First-principles data

compound, space group, case, functional, remark, result
Mn6Ga5, No. 194, "neutral gallium vacancy defect (Vac_Ga) (next to 2 Ga and 6 Mn), 44-atom host supercell", DFT-PBEsol, doubtful, total spin moment m_s of the cell 46.69 μ_B
Ni2VPO7, No. 8, "gold atom occupying a nickel lattice site (Au_Ni), 1 of 6 replaced", DFT (r2SCAN), doubtful: two programs disagree under PBEsol, total spin moment m_s of the cell 11 μ_B
Ba3In2O5Se, P4/mmm, "Bi substituting for Se, 1 in 4", DFT (LDA), doubtful, total spin moment m_s of the cell 0.228 μ_B
AgCu2PSe4, I-42m, "Mn substituting for Cu, 1 in 8", DFT (LDA), -, total spin moment m_s of the cell 4.074 μ_B; largest local magnetic moment (spin contribution) 3.940 μ_B